| crystal | symmetry | case | method | result |
|---|---|---|---|---|
| ZnIn2 | I4/mcm | - | DFT-r2SCAN | DOS within ~0.2 eV of EF 0.366 states/eV per atom |
| TiNbB2 | Pmn2_1 | - | DFT-PBEsol | DOS within ~0.2 eV of EF 0.386 states/eV per atom |
| In2GaNAs2 | Imm2 | - | DFT-PBE | DOS within ~0.2 eV of EF 0.106 states/eV per atom |
| L10 NiPt | P4/mmm | (110) surface, 9.6 Å film | DFT-PBE | DOS within ~0.2 eV of EF 1.592 states/eV per atom; spin polarization P close to the Fermi level -55.62 %; maximum spin magnetic moment on a single atom 0.824 μ_B |
| Co3Si2 | P-6m2 | (11-20) surface, thickness t = 5.6 Å | r2SCAN+rVV10 | DOS within ~0.2 eV of EF 0.708 states/eV per atom; spin polarization P close to the Fermi level -37.23 %; maximum spin magnetic moment on a single atom 1.201 μ_B |
| W | - | thin (111)-oriented layer, thickness ≈ 7 Å | DFT-PBEsol | DOS within ~0.2 eV of EF 0.917 states/eV per atom |
| HfNb2Zr3C3N3 | P31m | (10-10) surface, thickness t = 9.5 Å | DFT-r2SCAN | DOS within ~0.2 eV of EF 0.419 states/eV per atom |
| TaNbN | P3m1 | (11-20) surface, thickness t = 6.2 Å | rev-vdW-DF2 | DOS within ~0.2 eV of EF 0.769 states/eV per atom |